DFT results

Crystal & Space group & System & Theory & Remark & Result \\
\hline
ScZr2Rh4Zn & R-3m & (11-20) surface, 9.0 Å film & HSE06 & doubtful: it includes the strain energy of another functional's geometry & E$_{surf}$ 1.8 J/m^2 \\
trigonal TlSbTeO$_6$ & No. 149 & neutral Tl self-interstitial, supercell size: 27 atoms, reference: pure elements & r²SCAN & - & energy of formation 1.1 eV \\
SrCaAg & C2/m & (110) surface, 12.1 Å film & HSE06 & - & DOS within ~0.2 eV of E$_F$ 0.653 states/eV per atom \\
LaPd$_4$Sn$_6$ & - & thin film exposing the (001) face, around 10 Å in thickness, indices relative to the ordered structure's axes, outermost Sn exchanged for In & PBEsol+DMFT & - & maximum long-time d-shell magnetic moment in the paramagnetic phase 0.013 Bohr magnetons; largest instantaneous d-shell magnetic moment 0.670 Bohr magnetons; quasiparticle mass renormalisation 1.004 \\